{"compound": "Ba2PbO4 (001)/BaSnO3 (110), fit 2", "method": "r2SCAN+rVV10 with HSE06 band edges", "valence offset (film less substrate) [eV]": 1.51, "conduction offset (film less substrate) [eV]": 1.33}
{"compound": "Y3Al5O12 (110)/SrS2 (112)", "method": "r2SCAN+rVV10 with HSE06 band edges", "valence offset (film less substrate) [eV]": -3.39, "conduction offset (film less substrate) [eV]": 0.481}
{"compound": "YInO3 (10-10)/ZnTe (100)", "method": "r2SCAN+rVV10 with HSE06 band edges", "valence offset (film less substrate) [eV]": -2.58, "conduction offset (film less substrate) [eV]": -1.04}
{"compound": "Bi2SiO5 (100)/ZnO (11-20)", "method": "r2SCAN+rVV10 with HSE06 band edges", "valence offset (film less substrate) [eV]": -0.405, "conduction offset (film less substrate) [eV]": 0.811}
{"compound": "Th3N4 (0001)/GaAs (111)B", "method": "r2SCAN+rVV10 with HSE06 band edges", "valence offset (film less substrate) [eV]": -0.545, "conduction offset (film less substrate) [eV]": 0.384}
{"compound": "P-3m1 SrMg2Sb2(0001) on I4/mmm Ba4Sb2O(101)", "method": "r2SCAN+rVV10 with HSE06 band edges", "valence offset (film less substrate) [eV]": -0.225, "conduction offset (film less substrate) [eV]": 0.113}
{"compound": "GeSe (100)/BeSiN2 (010), fit 3", "method": "r2SCAN+rVV10 with HSE06 band edges", "valence offset (film less substrate) [eV]": 2.60, "conduction offset (film less substrate) [eV]": -2.57}
{"compound": "tetragonal BaTiO3 (110)/ZnSiAs2 (110)", "method": "r2SCAN+rVV10 with HSE06 band edges", "valence offset (film less substrate) [eV]": -3.38, "conduction offset (film less substrate) [eV]": -1.78}
{"compound": "ScAlN2 (100) [wurtzite (11-20)]/monoclinic HfZrO4 (102) [ferroelectric hafnia (210)], fit 3", "method": "r2SCAN+rVV10 with HSE06 band edges", "valence offset (film less substrate) [eV]": 1.38, "conduction offset (film less substrate) [eV]": -0.127}
{"compound": "CaO (100)/La2O2Te (101)", "method": "r2SCAN+rVV10 with HSE06 band edges", "valence offset (film less substrate) [eV]": -2.01, "conduction offset (film less substrate) [eV]": 0.687}
{"compound": "BaS (100)/CaS (100)", "method": "r2SCAN+rVV10 with HSE06 band edges", "valence offset (film less substrate) [eV]": 0.0500, "conduction offset (film less substrate) [eV]": -0.280}
{"compound": "ZnO (10-10)/RbAlF4 (001), fit 2", "method": "r2SCAN+rVV10 with HSE06 band edges", "valence offset (film less substrate) [eV]": 1.17, "conduction offset (film less substrate) [eV]": -5.97}
{"compound": "InGaSb2 (100) [zincblende (110)]/InSe (0001) (P6_3/mmc)", "method": "r2SCAN+rVV10 with HSE06 band edges", "valence offset (film less substrate) [eV]": 1.21, "conduction offset (film less substrate) [eV]": 0.203}
{"compound": "WO3 (001)/SrCN2 (01-12)", "method": "r2SCAN+rVV10 with HSE06 band edges", "valence offset (film less substrate) [eV]": -1.80, "conduction offset (film less substrate) [eV]": -4.55}
{"compound": "Pnma SnSe(100) on P42/mnm SnO2(100), fit 2", "method": "r2SCAN+rVV10 with HSE06 band edges", "valence offset (film less substrate) [eV]": 3.38, "conduction offset (film less substrate) [eV]": 1.51}
{"compound": "AlN (11-20)/SeO2 (100)", "method": "r2SCAN+rVV10 with HSE06 band edges", "valence offset (film less substrate) [eV]": 1.59, "conduction offset (film less substrate) [eV]": 2.21}